Task: estimate the DFT (r2SCAN) result for Sc4FeGa12 [Im-3m].
Answer: local magnetic moment on Fe 2.02 Bohr magnetons

Task: estimate the r2SCAN+rVV10 result for PuICl [C2/m].
Answer: local magnetic moment on Pu 5.18 Bohr magnetons and local magnetic moment on I -0.04 Bohr magnetons

Q: What does DFT (r2SCAN) give for Fe3NiN [Cmcm]?
A: The local magnetic moment on Ni is 0.95 Bohr magnetons and the local magnetic moment on N is 0.05 Bohr magnetons.

Q: What does r2SCAN+U+rVV10 give for Cs2KCr2Cl7 [I4/mmm]?
A: The local magnetic moment on Cr is 3.54 Bohr magnetons.

Q: What does r2SCAN+U give for Tl3Cd2VF9 [P-3m1]?
A: The local magnetic moment on V is 2.27 Bohr magnetons.

Task: estimate the DFT (r2SCAN) result for La2Co9Al [Cmmm].
Answer: local magnetic moment on La -0.20 Bohr magnetons and local magnetic moment on Al -0.05 Bohr magnetons

Q: What does r2SCAN+rVV10 give for Cs2HgU2Te6 [C2/m]?
A: The local magnetic moment on U is 2.23 Bohr magnetons.

Q: What does r2SCAN+U give for La2Mo2O7 [I41/a]?
A: The local magnetic moment on Mo is 1.18 Bohr magnetons.

Q: What does DFT (r2SCAN) give for Hf3ZrN3 [I-43m]?
A: The local magnetic moment on Zr is 0.12 Bohr magnetons.

Q: What does r2SCAN+U+rVV10 give for Tl2AgMnBr6 [R-3]?
A: The local magnetic moment on Ag is -0.18 Bohr magnetons, the local magnetic moment on Mn is 4.27 Bohr magnetons and the local magnetic moment on Br is -0.05 Bohr magnetons.

Task: estimate the DFT (r2SCAN) result for LaMnGa6 [P4/mmm].
Answer: local magnetic moment on La -0.06 Bohr magnetons and local magnetic moment on Mn 3.17 Bohr magnetons

Q: What does DFT (r2SCAN) give for Zr2MnRu [Fm-3m]?
A: The local magnetic moment on Zr is -0.42 Bohr magnetons, the local magnetic moment on Mn is 3.38 Bohr magnetons and the local magnetic moment on Ru is 0.36 Bohr magnetons.

Task: estimate the r2SCAN+U+rVV10 result for MnH2F6 [C2/c].
Answer: local magnetic moment on Mn 2.35 Bohr magnetons

Task: estimate the r2SCAN+rVV10 result for BaPaAs2 [R-3m].
Answer: local magnetic moment on Pa 0.75 Bohr magnetons and local magnetic moment on As -0.03 Bohr magnetons

Task: estimate the DFT (r2SCAN) result for Ba3CuTi2O8 [C2/m].
Answer: local magnetic moment on Cu 0.70 Bohr magnetons

Task: estimate the r2SCAN+U result for BiMg2MnO6 [R3].
Answer: local magnetic moment on Bi -0.09 Bohr magnetons and local magnetic moment on Mn 2.59 Bohr magnetons